First-principles data

Calculations on N$_2$H$_4$(ads) → 2 NH$_2$(ads) on Mo(110) with 8.9 preadsorbed Cl atoms per nm² (1.12 nm² cell) with harmonic transition-state theory on RPBE//rev-vdW-DF2 (remark: the layer rearranges into a higher form than its reference, and a lower one may exist; the reactant is unbound in this method, so this means little) yield a log10 k$_f$(200 °C) in s⁻¹ of 5.8, a log10 k$_f$(300 °C) in s⁻¹ of 7.2 and a log10 k$_f$(400 °C) in s⁻¹ of 8.2.